BiSn in Cmce | RPBE | mean atomic volume: 31.9 A^3/atom